First-principles data

| compound | symmetry | case | theory | remark | result |
|---|---|---|---|---|---|
| discandium carbide | P-3m1 | (0001) biaxial strain, ε = -0.75% | HSEsol | - | density of states within about 0.2 eV of the Fermi level 0.530 states/eV per atom; mean Fermi velocity 2.718 10⁵ m/s; energy relative to the unstrained cell 1.649 meV/atom; mean in-plane stress, positive in tension -2.090 GPa |
| LaNb2Al4 | I4/mmm | - | r²SCAN | - | density of states within about 0.2 eV of the Fermi level 0.799 states/eV per atom; shear modulus (Hill average) 58.32 GPa; Young's modulus (Hill average) 147.6 GPa; elastic constant C11 196.2 GPa; elastic constant C12 74.94 GPa; elastic constant C13 64.00 GPa |
| SrReTeO6 | P312 | - | HSE06 | doubtful: the run may have ended in a false, metastable or unconverged electronic or spin state | density of states within about 0.2 eV of the Fermi level 0.115 states/eV per atom; spin polarisation near the Fermi level 100 % |
| NaAlSi | P4/nmm | (001) biaxial strain, ε = +2% | r²SCAN | - | density of states within about 0.2 eV of the Fermi level 0.127 states/eV per atom; energy relative to the unstrained cell 5.532 meV/atom; mean in-plane stress, positive in tension 2.073 GPa |